Calculated properties

[GGA-PBEsol] V_W at C11b WSi2(112) surfaces terminated by Si, top atoms shifted to the lowest form found in the cut's own cell (remark: the same calculation in r2SCAN missed its lab check on pure metals' adatoms; its lowest form is Si vacancy plus W vacancy plus Si adatom; a lower path may exist; may depend on the cell's size; this form of the face wouldn't be stable in equilibrium; may not be converged with the cell's size): activation energy of diffusion, formation plus migration (along [11-1], stoichiometric crystal at 300 °C) = 5.81 eV, activation energy of diffusion, formation plus migration (across [11-1], stoichiometric crystal at 300 °C) = 5.72 eV
[rev-vdW-DF2] reaction Rh(Cp)* + O* → Rh* + cyclo[CH(O)CHCHCHCH]* on Rh(100) (remark: this method missed its lab check): activation barrier from the separately adsorbed reactants = 1.82 eV
[HSE06 ΔSCF on r2SCAN+rVV10 geometries] hydroxylated monoclinic HfO2(-111), with 2.3 terminal OH and 2.3 bridging OH per nm², N atom (in C3H8HfN; bonded to 2 C and Hf) of the adsorbed product of the step O-H* + (O)2Hf(NEtMe)2* → (O)3Hf(NEtMe)* + HNEtMe (earlier: Hf(NEtMe)4 binds at O-H and loses NEtMe as HNEtMe, then the grafted group loses NEtMe as HNEtMe to another O-H), coverage 0.76 per nm² (remark: not checked against measurements; the product may have lower forms): core-level N 1s binding-energy shift (relative to N bonded to 2 C and Hf in gaseous Hf(NEtMe)4) = 0.10 eV
[ωB97M-V/C-PCM//B3LYP-D4] aqueous-phase scission of the Si-N linkage of the cluster Si(OH)F2-NHSiH3 (model for Si3N4) by HO2⁻, keeping the anion's O-O bond unbroken, 3 further explicit waters, etchant at 1 mol/L, associative path (remark: this method missed its lab check): Gibbs energy of the reactant complex relative to the separated reactants (25 °C) = -32.9 kJ/mol, Gibbs energy of the first transition state relative to the separated reactants (Si-O forms, 25 °C) = 11.3 kJ/mol, Gibbs energy of the first intermediate relative to the separated reactants (adduct, 25 °C) = -37.0 kJ/mol, Gibbs energy of the second intermediate relative to the separated reactants (adduct, 25 °C) = 3.2 kJ/mol, Gibbs energy of the third transition state relative to the separated reactants (H transfer, 25 °C) = 6.2 kJ/mol, Gibbs energy of the third intermediate relative to the separated reactants (adduct, 25 °C) = 6.0 kJ/mol
[HSE06 ΔSCF on r2SCAN geometries] 4H-SiC, boron–scandium complex (B_C–Sc_Si), 4H polytype, charge 0, on the C site with 4 Si at 1.88 to 1.90 Å and the Si site with 4 C at 1.88 to 1.89 Å, atom: Sc with 3 C at 2.12 to 2.17 Å and 1 B at 2.22 Å, part of the defect (remark: such values missed their lab check, which had only other elements): core-level Sc 2p binding-energy shift (relative to Sc on Si's site at charge -1) = 1.21 eV
[PBEsol + harmonic transition-state theory on rescaled r2SCAN geometries and vibrations] TiAlN2 (I41/amd), I migration by the interstitial mechanism, at rest I takes a site of N and pushes that atom out, in the fastest direction, within the (001) plane, under 1 bar each of HI and H2, as if the solution stayed dilute and no compound formed (remark: not checked against measurements; the small cell strains the interstitial, raising its energy; the small cell strains the saddle, raising its energy; one saddle of the network is mostly a move of host atoms, with an assumed prefactor; a lower path may have been missed; reaching this path from the most stable site may cost more): log10 of the permeability in atoms/(m s) (100 °C) = -221.4, log10 of the permeability in atoms/(m s) (400 °C) = -115.6, log10 of the permeability in atoms/(m s) (800 °C) = -66.3
[r2SCAN+rVV10] polar Pca2₁ HfO2 containing Nd on 6.25% of cation sites together with compensating O-site vacancies on 1.56% of O sites, clamped to the polar phase's (001) plane at 0% biaxial strain, in its own lowest orientation, one quasi-random Hf30Nd2O63 cell (remark: not checked against measurements): shortest edge of the pseudocubic cell = 5.041 Å, middle edge of the pseudocubic cell = 5.083 Å, longest edge of the pseudocubic cell = 5.258 Å
[r²SCAN] GaAs (F-43m, cubic), O_i at the 30° Ga-core Shockley partial, Burgers vector 1/6⟨112⟩, line along ⟨110⟩, glide plane (111), core structure: glide set, with its core atoms paired along the line, one defect per 16.0 Å of line (remark: this method missed its lab check in Si): binding energy to the dislocation (positive if they attract, charge 0) = 1.44 eV
[RPBE ΔSCF on r2SCAN+rVV10 geometries] clean Mo(110), C atom (in CH3Zn; bonded to 3 H and Zn) of reacted ZnMe2 (split into CH3Zn (on Mo) and CH3 (on Mo)), coverage 0.89 per nm² (remark: not checked against measurements; other products may be lower; a charge-transfer final state, so the main line may lie higher): core-level C 1s binding-energy shift (relative to C bonded to 3 H and Zn in gaseous ZnMe2, after adding the adsorbate-free surface's work function) = -2.08 eV
[LDA] bilayer of MoSiGeN4 (N-Si-N-Mo-N-Ge-N from the bottom) midway between AbBcBbA BaAcAaB and AbBcBbA CbBaBbC stacking, sites lettered from the bottom, anions in capitals (remark: not checked against measurements): energy relative to AbBcBbA BaAcAaB stacking = 35.82 meV per unit cell, interlayer spacing between the facing atomic planes = 3.037 Å, electrostatic potential step (vacuum above minus below) = -1048.7 mV
[PBEsol on HSE06 geometries] alpha-Al2O3, calcium–zirconium complex (Ca_Al–Zr_Al), charge -1, spin 1/2, about C3 symmetry, nucleus: Zr with 6 O at 2.07 to 2.14 Å, part of the defect and with the most spin (remark: hardly checked against measurements for such a metal; the orbital term is left out, and may be large; the isotropic part lacks core polarization): axial ⁹¹Zr hyperfine coupling b (A∥ = a + 2b) = -21.8 MHz
[r2SCAN-D4/SMD//B3LYP-D4] the aqueous cleavage of the Si-Si bond of SiF2-Si on an edge of a ten-atom cage cut from silicon and capped with H, as on a (100) face (a cluster model of silicon) by F⁻ with NH4⁺, 3 further explicit waters, etchant at 1 mol/L, its parts already together, associative path (remark: this method missed its lab check): Gibbs energy barrier at 25 °C (largest rise from the reactants or any minimum reached first) = 45.2 kJ/mol, log10 of the Eyring rate per bond in s⁻¹ (25 °C, 1 mol/L of preassociated etchant) = 4.9
[HISS] N vacancy near the interface of Si3N4 on the polar faces of Al0.25Ga0.75N, 5.0 Å into the amorphous Si3N4 from interface 1, the metal face, (0001), of Al0.25Ga0.75N against Si3N4, at a site bonded to 3 Si (remark: one site in one model; includes a wider rearrangement of the stack; its rebonding leaves an atom further out short of a bond; the same calculation in HSE06 missed its lab check): transition level above valence band of Al0.25Ga0.75N (+3/+1) = 1.32 eV
[RPBE//rev-vdW-DF2] reaction CH3CH(CH2)CH3* → CH3C(CH2)CH3* + H* on Al-terminated θ-CuAl2(001) precovered with 2.7 (Cp) per nm², 1.83 nm² cell (remark: the layer rearranges into a higher form than its reference, and a lower one may exist; it binds differently on the clean surface; the clean surface's cell may differ in width): energy of the transition state less that on the clean surface, both relative to the gas = 1.76 eV
[HSE06+D3(BJ)] interstitial H near the interface of amorphous Al2O3 on SnO(001), 0.4 Å into the amorphous Al2O3 from interface 1, bonded to 1 O at charge +1, bonded to 1 Sn at charge -1 (remark: one site in one model; one charge is only metastable; its depth differs with its charge; this method missed its lab check): transition level above valence band of SnO (+1/-1) = 0.74 eV, transition level below conduction band of SnO (+1/-1) = -0.49 eV, transition level above valence band of amorphous Al2O3 (+1/-1) = 3.73 eV, transition level below conduction band of amorphous Al2O3 (+1/-1) = 1.71 eV
[r2SCAN-D4/SMD//B3LYP-D4] the aqueous cleavage of the Si-Si bond of Si(OH)3-Si(SiH3)(GeH3)2 (a cluster model of SiGe) by OH⁻, 3 further explicit waters, etchant at 1 mol/L, associative path (remark: this method missed its lab check): Gibbs energy barrier at 25 °C (largest rise from the reactants or any minimum reached first) = 57.2 kJ/mol, log10 of the Eyring rate per bond in s⁻¹ (25 °C, 1 mol/L of etchant) = 2.8